Within DFT (r2SCAN), Cs$_{2}$NaPrF$_{6}$ (Fm-3m) is found to have an average volume per atom of 19.6 Å3/atom.
Within DFT (r2SCAN), LaMgAg$_{4}$Zn$_{2}$ (R-3m) is found to have a partial DOS of La 5d states at E$_{F}$ per eV and La atom of 1.52, a partial DOS of La 4f states at E$_{F}$ per eV and La atom of 0.12, a partial DOS of Ag 4d states at E$_{F}$ per eV and Ag atom of 0.044 and a partial DOS of Zn 3d states at E$_{F}$ per eV and Zn atom of 0.007.
Ti$_{6}$CS$_{2}$ (C2/m) was studied in DFT (r2SCAN), where its imaginary part of the interband dielectric function at 3 eV equals 13 and its imaginary part of the interband dielectric function at 5 eV equals 9.1.
Within DFT (r2SCAN), Ca$_{2}$Pt$_{4}$Ge$_{3}$Si (P-4m2) is found to have a real dielectric function ε$_{1}$(633 nm) of -11 and an ε$_{2}$ at 633 nm of 13.
Within r2SCAN+rVV10, Sr$_{5}$Br$_{8}$Cl$_{2}$ (P4/n) is found to have a K$_{0}$ of 31 GPa.
WNi3Pd2 (Cmmm) was studied in DFT (r2SCAN), where its Fermi-level DOS including spin-orbit effects equals 0.56 per eV per atom.
Within DFT (r2SCAN), Co3RuGa4 (Pmmm) is found to have a formation energy from the elements of -0.23 eV atom⁻¹.
Ca$_{2}$Cu$_{3}$ZnGe$_{4}$ (P-4m2) was studied in DFT (r2SCAN), where its main component V$_{zz}$ of the EFG tensor at Ca equals 1.40 ×10²¹ V/m², its asymmetry parameter of the electric field gradient at Ca equals 0.22, its size of the Ca NMR quadrupolar coupling C$_{Q}$ equals 1.38 MHz, its Ca NQR frequency ν$_{NQR}$ (highest line) equals 0.295 MHz, its main component V$_{zz}$ of the EFG tensor at Zn equals -1.34 ×10²¹ V/m² and its asymmetry parameter of the electric field gradient at Zn equals 0.00.
CaSc2Se3 (Immm) was studied in DFT (r2SCAN), where its plasma frequency equals 4.31 eV, its Fermi-surface rms average of v$_{F}$ equals 5.77 ×10⁵ m/s, its figure of merit ρ$_{0λ}$ equals 15.6 ×10⁻¹⁶ Ω m², its smallest principal plasma frequency equals 3.81 eV, its maximum plasma frequency equals 4.64 eV and its ρ × λ (best axis) equals 13.3 ×10⁻¹⁶ Ω m².
Within r2SCAN+U, Cr2P5O16 (P2/c) is found to have a main component V$_{zz}$ of the EFG tensor at Cr of -3.17 ×10²¹ V/m², an asymmetry parameter of the electric field gradient at Cr of 0.68, a size of the Cr NMR quadrupolar coupling C$_{Q}$ of 11.5 MHz and a Cr NQR frequency ν$_{NQR}$ (highest line) of 6.18 MHz.
YBS$_{3}$O$_{12}$ (C2/c) was studied in hybrid DFT (HSE06), where its calculated band gap equals 7.57 eV.
Ir$_{2}$Ga$_{9}$ (Pc) was studied in DFT (r2SCAN), where its formation energy from the elements equals -0.31 eV atom⁻¹.
SrPtZnGa (R3m) was studied in DFT (r2SCAN), where its main component V$_{zz}$ of the EFG tensor at Sr equals -7.84 ×10²¹ V/m², its asymmetry parameter of the electric field gradient at Sr equals 0.00, its size of the Sr NMR quadrupolar coupling C$_{Q}$ equals 57.8 MHz, its Sr NQR frequency ν$_{NQR}$ (highest line) equals 9.64 MHz, its main component V$_{zz}$ of the EFG tensor at Zn equals 8.55 ×10²¹ V/m² and its asymmetry parameter of the electric field gradient at Zn equals 0.00.
BiPCl (C2/m) was studied in hybrid DFT (HSE06), where its calculated E$_{g}$^dir equals 1.23 eV, its calculated electronic band gap E$_{g}$ with SOC included equals 0.33 eV and its calculated min. direct gap (incl. SOC) equals 1.11 eV.
Within hybrid DFT (HSE06), vanadium(IV) oxide (Pbca) is found to have a calculated E$_{g}$^dir of 1.86 eV.
Within hybrid DFT (HSE06), BaCo$_{2}$(PO$_{4}$)$_{2}$ (P-3) is found to have a calculated E$_{g}$^dir of 5.14 eV.